compound & symmetry & case & method & computed Kane parameter E$_p$ for the transition across the lowest direct bandgap [eV] \\
\hline
rhombohedral Tl$_2$Y$_2$SnS$_5$ & R3m & gap: HSE06, wavelength: 589, thickness: 500 & r2SCAN+rVV10 & 0.43 \\
orthorhombic CdSnSeBr$_2$ & Cmcm & gap: G0W0, wavelength: 589, thickness: 500 & r2SCAN+rVV10 & 0.10 \\
triclinic ordered Rb$_{0.5}$Na$_{0.5}$Cu$_3$S$_2$ & P$\bar{1}$ & gap: HSE06, wavelength: 589, thickness: 500 & r2SCAN & 0.39 \\
Cs4Sn2I7Br5 & Pm & gap: HSE06, wavelength: 589, thickness: 500 & r2SCAN+rVV10 & 0.08 \\
rhombohedral Sr$_3$SnSe$_4$ & R3m & gap: HSE06, wavelength: 589, thickness: 500 & r2SCAN+rVV10 & 2.76 \\
Ca2HgTeO6 & P-1 & gap: HSE06, wavelength: 589, thickness: 500 & r2SCAN & 0.00 \\
orthorhombic Ac$_2$SeS$_2$ & Pnma & gap: HSE06, wavelength: 589, thickness: 500 & r2SCAN+D4 & 0.00 \\
TaI3Br & Cm & gap: HSE06, wavelength: 589, thickness: 500 & r2SCAN+rVV10 & 0.02 \\